DFT results

Calculations on MgOs3B4 [Cmcm] (r2SCAN-optimized geometry with lattice parameters a < c < b) with r²SCAN yield a ρ₀λ product along a (constant mean free path approximation) of 16.5 ×10⁻¹⁶ Ω m², a (ρ₀λ)_b, constant mean free path of 51.2 ×10⁻¹⁶ Ω m², a resistivity–mean free path product for transport along c, constant-λ approximation of 10.6 ×10⁻¹⁶ Ω m² and a ρλ product (constant mean free path, from the direction-averaged conductivity) of 17.2 ×10⁻¹⁶ Ω m².
With HSE, we obtain for Y2AlGe3 [Pnma] (r2SCAN structure, axes b < a < c) a ρ₀λ product along a (constant mean free path approximation) of 15.8 ×10⁻¹⁶ Ω m², a (ρ₀λ)_b, constant mean free path of 42.9 ×10⁻¹⁶ Ω m², a resistivity–mean free path product for transport along c, constant-λ approximation of 55.6 ×10⁻¹⁶ Ω m² and a ρλ product (constant mean free path, from the direction-averaged conductivity) of 28.7 ×10⁻¹⁶ Ω m².
Calculations on YCu [Pm-3m] (r2SCAN structure) with HSE yield a ρλ at constant λ of 11.4 ×10⁻¹⁶ Ω m².
With LAK, we obtain for SrNi2Al9 [P6/mmm] (r2SCAN structure) a ρ₀λ product along a (constant mean free path approximation) of 21.8 ×10⁻¹⁶ Ω m², a resistivity–mean free path product for transport along c, constant-λ approximation of 16.1 ×10⁻¹⁶ Ω m² and a ρλ product (constant mean free path, from the direction-averaged conductivity) of 19.5 ×10⁻¹⁶ Ω m².
Calculations on Nb5Cu4Si4 [I4/m] (cell and coordinates from the r²SCAN meta-GGA) with r²SCAN yield a ρ₀λ product along a (constant mean free path approximation) of 31.6 ×10⁻¹⁶ Ω m², a resistivity–mean free path product for transport along c, constant-λ approximation of 23.4 ×10⁻¹⁶ Ω m² and a ρλ product (constant mean free path, from the direction-averaged conductivity) of 28.3 ×10⁻¹⁶ Ω m².
Calculations on dicalcium nitride [R-3m] (cell and coordinates from the r²SCAN meta-GGA) with LAK (remark: without dispersion, so weakly bound layers or chains may lie too far apart) yield a ρ₀λ product along a (constant mean free path approximation) of 22.4 ×10⁻¹⁶ Ω m², a resistivity–mean free path product for transport along c, constant-λ approximation of 373 ×10⁻¹⁶ Ω m² and a ρλ product (constant mean free path, from the direction-averaged conductivity) of 32.6 ×10⁻¹⁶ Ω m².
With HSE, we obtain for YNiGa4 [Cmcm] (r2SCAN structure, axes a < c < b) a ρ₀λ product along a (constant mean free path approximation) of 12.9 ×10⁻¹⁶ Ω m², a (ρ₀λ)_b, constant mean free path of 25.6 ×10⁻¹⁶ Ω m², a resistivity–mean free path product for transport along c, constant-λ approximation of 14.7 ×10⁻¹⁶ Ω m² and a ρλ product (constant mean free path, from the direction-averaged conductivity) of 16.3 ×10⁻¹⁶ Ω m².
With r²SCAN, we obtain for BaCdGe [P6_3/mmc] (cell and coordinates from the r²SCAN meta-GGA) (remark: its Fermi surface is small, so slight doping could change this greatly) a ρ₀λ product along a (constant mean free path approximation) of 167 ×10⁻¹⁶ Ω m², a resistivity–mean free path product for transport along c, constant-λ approximation of 428 ×10⁻¹⁶ Ω m² and a ρλ product (constant mean free path, from the direction-averaged conductivity) of 209 ×10⁻¹⁶ Ω m².
With r²SCAN, we obtain for CaIn [Pm-3m] (cell and coordinates from the r²SCAN meta-GGA) (remark: the lattice has imaginary phonons at 295 K in one or more functionals) a ρλ at constant λ of 12.4 ×10⁻¹⁶ Ω m².
Calculations on MoSi2-type Ti2Zn [I4/mmm] (r2SCAN structure) with LAK yield a ρ₀λ product along a (constant mean free path approximation) of 10.2 ×10⁻¹⁶ Ω m², a resistivity–mean free path product for transport along c, constant-λ approximation of 15.8 ×10⁻¹⁶ Ω m² and a ρλ product (constant mean free path, from the direction-averaged conductivity) of 11.5 ×10⁻¹⁶ Ω m².
Calculations on L12 ScPd3 [Pm-3m] with LAK (remark: not checked against measurements) yield a ρλ at constant λ of 13.6 ×10⁻¹⁶ Ω m².
Calculations on YNiGa2 [Cmcm] (r2SCAN structure, axes a < c < b) with r2SCAN+SOC yield a ρ₀λ product along a (constant mean free path approximation) of 11.8 ×10⁻¹⁶ Ω m², a (ρ₀λ)_b, constant mean free path of 21.6 ×10⁻¹⁶ Ω m², a resistivity–mean free path product for transport along c, constant-λ approximation of 25.8 ×10⁻¹⁶ Ω m² and a ρλ product (constant mean free path, from the direction-averaged conductivity) of 17.7 ×10⁻¹⁶ Ω m².
With GGA-PBEsol, we obtain for HfCoAs [Pnma] (relaxed using the r2SCAN functional, b the shortest axis and c the longest) (remark: its Fermi surface is small, so slight doping could change this greatly) a ρ₀λ product along a (constant mean free path approximation) of 231 ×10⁻¹⁶ Ω m², a (ρ₀λ)_b, constant mean free path of 127 ×10⁻¹⁶ Ω m², a resistivity–mean free path product for transport along c, constant-λ approximation of 173 ×10⁻¹⁶ Ω m² and a ρλ product (constant mean free path, from the direction-averaged conductivity) of 167 ×10⁻¹⁶ Ω m².
With HSE, we obtain for NaPd3O4 [Pm-3n] (r2SCAN structure) a ρλ at constant λ of 22.3 ×10⁻¹⁶ Ω m².
Calculations on LaRuSi2 [P2_1/m] (relaxed using the r2SCAN functional, b the shortest axis and c the longest) with LAK yield a ρλ product (constant mean free path, from the direction-averaged conductivity) of 20.9 ×10⁻¹⁶ Ω m².
With LAK, we obtain for C15 NaPt2 (cell and coordinates from the r²SCAN meta-GGA) a ρλ at constant λ of 13.1 ×10⁻¹⁶ Ω m².
Calculations on Sc2AlSi2 [P4/mbm] (r2SCAN structure) with GGA-PBEsol yield a ρ₀λ product along a (constant mean free path approximation) of 23.1 ×10⁻¹⁶ Ω m², a resistivity–mean free path product for transport along c, constant-λ approximation of 20.3 ×10⁻¹⁶ Ω m² and a ρλ product (constant mean free path, from the direction-averaged conductivity) of 22.1 ×10⁻¹⁶ Ω m².
Calculations on Ti2Ni2In [P4_2/mnm] (cell and coordinates from the r²SCAN meta-GGA) with LAK yield a ρ₀λ product along a (constant mean free path approximation) of 28.2 ×10⁻¹⁶ Ω m², a resistivity–mean free path product for transport along c, constant-λ approximation of 8.66 ×10⁻¹⁶ Ω m² and a ρλ product (constant mean free path, from the direction-averaged conductivity) of 16.1 ×10⁻¹⁶ Ω m².
Calculations on Ru3Al2B2 [Cmmm] (r2SCAN-optimized geometry with lattice parameters c < a < b) with LAK yield a ρ₀λ product along a (constant mean free path approximation) of 13.7 ×10⁻¹⁶ Ω m², a (ρ₀λ)_b, constant mean free path of 23.6 ×10⁻¹⁶ Ω m², a resistivity–mean free path product for transport along c, constant-λ approximation of 11.7 ×10⁻¹⁶ Ω m² and a ρλ product (constant mean free path, from the direction-averaged conductivity) of 14.9 ×10⁻¹⁶ Ω m².
With GGA-PBEsol, we obtain for Sc4Ru7Ge6 [Im-3m] (cell and coordinates from the r²SCAN meta-GGA) a ρλ at constant λ of 23.5 ×10⁻¹⁶ Ω m².
With GGA-PBEsol, we obtain for YAuSi [P6_3/mmc] (cell and coordinates from the r²SCAN meta-GGA) a ρ₀λ product along a (constant mean free path approximation) of 21.2 ×10⁻¹⁶ Ω m², a resistivity–mean free path product for transport along c, constant-λ approximation of 15.4 ×10⁻¹⁶ Ω m² and a ρλ product (constant mean free path, from the direction-averaged conductivity) of 18.8 ×10⁻¹⁶ Ω m².
Calculations on ZrCuGeAs [P4/nmm] (cell and coordinates from the r²SCAN meta-GGA) with r²SCAN yield a ρ₀λ product along a (constant mean free path approximation) of 29.1 ×10⁻¹⁶ Ω m², a resistivity–mean free path product for transport along c, constant-λ approximation of 85.0 ×10⁻¹⁶ Ω m² and a ρλ product (constant mean free path, from the direction-averaged conductivity) of 37.2 ×10⁻¹⁶ Ω m².
With GGA-PBEsol, we obtain for SrPtSi [P2_13] (cell and coordinates from the r²SCAN meta-GGA) a ρλ at constant λ of 40.4 ×10⁻¹⁶ Ω m².
Calculations on Mg3Ir [P6_3/mmc] (cell and coordinates from the r²SCAN meta-GGA) with GGA-PBEsol yield a ρ₀λ product along a (constant mean free path approximation) of 16.4 ×10⁻¹⁶ Ω m², a resistivity–mean free path product for transport along c, constant-λ approximation of 13.5 ×10⁻¹⁶ Ω m² and a ρλ product (constant mean free path, from the direction-averaged conductivity) of 15.3 ×10⁻¹⁶ Ω m².